DFT results

## the gas-phase ligand exchange In(CH3)3 + BCl3 → In(CH3)2Cl + BCl2CH3
CCSD(T)//ωB97X-D3(BJ) results
remark: not checked against measurements
H(products) − H(reactants) at 298 K: -100.9 kJ/mol

## the gas-phase reaction cyclo[CH(CH(CH3)2)CH2CH2CH(CH3)CH2CH2] → cyclo[C(CH3)CH2CH2CH(CH(CH3)2)CH2CH] + H2
RPBE//PBE0-D3(BJ) results
remark: not checked against measurements
298 K enthalpy of reaction: 73.9 kJ/mol

## reaction AlF3(g) + SiH4(g) → Al(SiH3)F2(g) + HF(g)
PW6B95-D3(BJ)//ωB97X-D3(BJ) results
remark: not checked against measurements
H(products) − H(reactants) at 298 K: 158.2 kJ/mol

## the gas-phase ligand exchange WH2Cp2 + Al(CH3)3 → WH(CH3)Cp2 + AlH(CH3)2
r2SCAN-D4//ωB97X-D3(BJ) results
remark: not checked against measurements
H(products) − H(reactants) at 298 K: 79.8 kJ/mol

## gas-phase reaction Mo(O)HBr3 → MoOBr2 + HBr
r2SCAN-D4//PBE0-D3(BJ) results
remark: not checked against measurements
molar enthalpy of reaction, Δ_rH_m, at 298 K: 100.0 kJ/mol

## gas-phase ligand exchange Pt(MeCp)(CH3)3 + BCl3 → Pt(MeCp)(CH3)2Cl + BCl2CH3
ωB97M-V//ωB97X-D3(BJ) results
remark: not checked against measurements
H(products) − H(reactants) at 298 K: -15.0 kJ/mol
ΔGr at 1 bar and 100 °C: -17.3 kJ/mol
ΔGr at 1 bar and 200 °C: -17.9 kJ/mol
ΔGr at 1 bar and 300 °C: -18.5 kJ/mol
ΔGr at 1 bar and 400 °C: -19.1 kJ/mol

## gas-phase reaction W(NEtMe)6 + NH3 → W(NH2)(NEtMe)5 + HNEtMe
r2SCAN-D4//PBE0-D3(BJ) results
remark: not checked against measurements
molar enthalpy of reaction, Δ_rH_m, at 298 K: -5.4 kJ/mol

## the gas-phase ligand exchange SiCl4 + AlI3 → SiCl3I + AlClI2
CCSD(T)//ωB97X-D3(BJ) results
remark: not checked against measurements
H(products) − H(reactants) at 298 K: 10.2 kJ/mol

## gas-phase reaction O2 → 2 O
rev-vdW-DF2//PBE0-D3(BJ) results
remark: not checked against measurements
298 K enthalpy of reaction: 585.4 kJ/mol

## gas-phase reaction AlBrCl2 → AlCl2 + Br
optB88-vdW//PBE0-D3(BJ) results
remark: not checked against measurements
298 K enthalpy of reaction: 389.6 kJ/mol

## gas-phase reaction Mo(OMe)6 → MoH(OMe)5 + HCHO
ωB97M(2)//PBE0-D3(BJ) results
remark: not checked against measurements
molar enthalpy of reaction, Δ_rH_m, at 298 K: 171.1 kJ/mol

## gas-phase reaction vtms → CH3CHCH2 + Si(CH3)2, vtms: vinyltrimethylsilane, SiC5H12
CCSD(T)//PBE0-D3(BJ) results
remark: not checked against measurements
298 K enthalpy of reaction: 258.6 kJ/mol

## gas-phase reaction MoOF4 + SiF(OSiH3)3 → Mo(OSi(OSiH3)3)F5, second reactant: a molecular model of a fluoride; surface modeled: silica
PW6B95-D3(BJ)//ωB97X-D3(BJ) results
remark: not checked against measurements
H(products) − H(reactants) at 298 K: 32.2 kJ/mol

## gas-phase abstraction Ru(PhEt)(chd) + OH → Ru(cyclo[CH2CHCHCHCHCH])(PhEt) + H2O, PhEt: ethylbenzene, chd: 1,3-cyclohexadiene
PW6B95-D3(BJ)//ωB97X-D3(BJ) results
remark: the same calculation in ωB97M-V missed its lab check on transition metals' reaction enthalpies
H(products) − H(reactants) at 298 K: -138.8 kJ/mol

## the gas-phase reaction B(OEt)3 + HF → BF(OEt)2 + EtOH
r2SCAN-D4//PBE0-D3(BJ) results
remark: not checked against measurements
molar enthalpy of reaction, Δ_rH_m, at 298 K: -14.6 kJ/mol

## gas-phase reaction CH3CCH → CH2CCH + H
PBE0-D3(BJ) results
298 K enthalpy of reaction: 362.0 kJ/mol
entropy change of the reaction at 298 K and 1 bar: 122 J/(mol K)